Computed values

Ir2Sc3 (space group P-3m1, trigonal) was studied in G₀W₀@r²SCAN, where its hot-electron lifetime at 2 eV (G0W0) equals 7.4 fs, its inelastic mean free path (IMFP) of 2 eV electrons from G₀W₀ equals 1.6 nm, its inelastic mean free path (IMFP) of 5 eV electrons from G₀W₀ equals 0.4 nm, its G0W0 hole lifetime at 2 eV equals 6.9 fs and its inelastic scattering length of holes at 2 eV in the G0W0 approximation equals 1.0 nm. Within r2SCAN, CdHg2MgTe4 (space group I-42m, tetragonal) is found to have a density ρ of 6.22 g cm⁻³, an energy above the lowest-energy combination of other phases of 10 meV atom⁻¹ and a cohesive energy Ec of 2.10 eV atom⁻¹.